{"compound": "Y2ZrMoO8", "space_group": "No. 125", "method": "a calculation of effective masses (r2SCAN on HSE06's structure, without spin-orbit coupling)", "average hole effective mass (r2SCAN) [m_e]": 4.87, "electron DOS mass [m_e]": 3.50, "minimum directional electron effective mass [m_e]": 2.45, "electron effective mass in the heaviest direction [m_e]": 35.37, "energy separation to the next conduction band at the CBM [eV]": 0.20, "hole density-of-states effective mass [m_e]": 8.33}
{"compound": "Rb2ZrBr6", "space_group": "No. 225", "method": "r2SCAN+rVV10", "hole effective mass in the heaviest direction [m_e]": 1.48, "VB1–VB2 splitting at the VBM [eV]": 0.00, "minimum CB to CB+1 separation ΔE_min around the CBM [eV]": 0.00, "minimum VB1–VB2 splitting over states near the VBM [eV]": 0.00, "energy of the lowest opposite-spin conduction state above the conduction band minimum [eV]": 0.00, "energy separation between the VBM and the opposite-spin valence band edge [eV]": 0.00}
{"compound": "HgCdV4O12", "space_group": "No. 2", "method": "DFT-r2SCAN", "electron DOS mass [m_e]": 7.03, "minimum directional electron effective mass [m_e]": 3.17, "electron effective mass in the heaviest direction [m_e]": 8.87, "energy separation to the next conduction band at the CBM [eV]": 0.22, "hole density-of-states effective mass [m_e]": 1.66, "effective hole mass mh* along the direction of smallest mass [m_e]": 0.81}
{"compound": "LiSr2NiN2", "space_group": "No. 47", "method": "DFT-PBEsol", "electrical resistivity due to phonon scattering at 300 K along the least resistive direction [μΩ·cm]": 1.55, "electrical resistivity anisotropy ratio (max/min)": 83.42, "phonon-limited electrical resistivity at 77 K from the Ziman formula [μΩ·cm]": 0.42, "phonon-limited (1/ρ)(dρ/dT) at T = 300 K [% per K]": 0.46, "Drude transport lifetime τtr at T = 300 K [fs]": 119.3, "unscreened plasma energy ħω_p calculated with the PBEsol functional [eV]": 3.01}
{"compound": "CsHgSiTe3", "space_group": "No. 12", "method": "r2SCAN+rVV10", "mean atomic volume [Å³/atom]": 37.0}
{"compound": "KLiAs2", "space_group": "No. 20", "method": "r2SCAN+rVV10", "mean atomic volume [Å³/atom]": 25.5}
{"compound": "TiMoB4", "space_group": "P6/mmm", "method": "DFT-PBEsol", "crystal density [g/cm³]": 6.12, "Fermi-level density of states [per eV per atom]": 0.37}
{"compound": "TiSnO4", "space_group": "No. 65", "method": "r2SCAN with independent particles and G0W0's gap", "ion-clamped dielectric constant within the independent-particle approximation (IPA)": 4.57}
{"compound": "TeCl", "space_group": "No. 12", "method": "r2SCAN+D4", "net spin moment [μ_B/atom]": 0.00}
{"compound": "LiTlO", "space_group": "No. 166", "method": "DFT-r2SCAN", "conduction-band effective mass [m_e]": 0.38}
{"compound": "Li2HgCd", "space_group": "No. 225", "method": "DFT-r2SCAN", "net spin moment [μ_B/atom]": 0.00}
{"compound": "SrPdS2", "space_group": "No. 127", "method": "DFT-r2SCAN", "mean atomic volume [Å³/atom]": 21.2}
{"compound": "β-Ca(BH4)2", "space_group": "No. 84", "method": "DFT-r2SCAN", "net spin moment [μ_B/atom]": 0.00}
{"compound": "Rb2AgBiBr6", "space_group": "I4/m", "method": "DFT-HSE06", "calculated energy gap [eV]": 2.57}
{"compound": "Bi2O2S", "space_group": "I4/mmm", "method": "DFT-HSE06", "calculated lowest direct bandgap [eV]": 2.36}
{"compound": "LiTaO2", "space_group": "No. 194", "method": "DFT-HSE06", "calculated energy gap [eV]": 2.68}
{"compound": "LuAlF6", "space_group": "No. 12", "method": "DFT-r2SCAN", "ion-clamped dielectric constant": 1.95, "frequency of the lowest-lying optic mode at the zone centre [1/cm]": -21, "highest Γ-point phonon frequency including LO–TO splitting [1/cm]": 716}
{"compound": "NaNbS2", "space_group": "No. 194", "method": "r2SCAN, of the electrons alone", "refractive index": 3.264}
{"compound": "Pb2MgMoO6", "space_group": "Pmn21", "system": "temperature: 300", "method": "Boltzmann equation in PET-MAD, on a structure that the potential relaxed and DFT didn't", "relative coherence contribution to the lattice thermal conductivity at 300 K (BTE, machine-learned potential) [%]": 37, "proportion of heat-carrying phonon scattering due to 4-phonon interactions at 300 K (Peierls-Boltzmann equation, machine-learning force field) [%]": 14, "κ-weighted median phonon MFP (MLIP, BTE, 300 K) [nm]": 4.3}
{"compound": "CsTlCO3", "space_group": "No. 156", "method": "DFT-HSE06", "calculated lowest direct bandgap [eV]": 2.69}
{"compound": "Tl3BO3", "space_group": "No. 176", "method": "optB86b-vdW", "net spin moment [μ_B/atom]": 0.00}
{"compound": "RbIBrCl", "space_group": "No. 62", "method": "r2SCAN+rVV10", "mean atomic volume [Å³/atom]": 34.0}
{"compound": "Th5Si4Te3", "space_group": "No. 160", "method": "DFT-r2SCAN", "square root of the Fermi-surface average of v_F² [10⁵ m/s]": 6.18, "ωp,mid/ωp,min": 5.2}
{"compound": "LuBeF5", "space_group": "No. 15", "method": "DFT-r2SCAN", "crystal density [g/cm³]": 4.50, "cohesive energy [eV per atom]": 5.75}